First-principles data

Task: estimate the r2SCAN+rVV10 result for the reaction O-Zr(C5H5)(NMe2)2* + H → O-Zr(C5H5)(NMe2)* + HNMe2 (ligand's removal by a hydrogen atom; following O-H* + ZrCp(NMe2)3 → O-Zr(C5H5)(NMe2)2* + HNMe2; the grafted Zr is bonded to one O of the surface) on α-cristobalite SiO2(101) with 4.9 single Si-OH groups per nm² (A = 1.63 nm² per surface cell).
Answer: transition-state interatomic distance of the H–N bond made in the reaction 1.44 Å, d(Zr–N) at the TS (bond cleaved) 2.20 Å and lower bound on ν_imag at the transition state 1028 cm-1

Task: estimate the r2SCAN+rVV10 result for the reaction N-H* + Hf(NEtMe)4 → N-Hf(NEtMe)3* + HNEtMe (Hf(NEtMe)4 = tetrakis(ethylmethylamido)hafnium) on amorphous Si3N4 with surface densities of 4.3 NH2 and 4.3 NH per nm² (A = 2.33 nm² per cell) (remark: one patch of a glass that a learned potential made; the slab has a lower form).
Answer: dTS(H–N) of the bond formed in the reaction 1.33 Å, dTS(Hf–N) of the bond formed in the reaction 2.39 Å, dTS(N–H) of the bond cleaved in the reaction 1.29 Å, dTS(Hf–N) of the bond cleaved in the reaction 2.23 Å, TS imaginary frequency (lower bound) 1145 cm-1 and zero-point correction to the TS energy referenced to the separated reactants -0.01 eV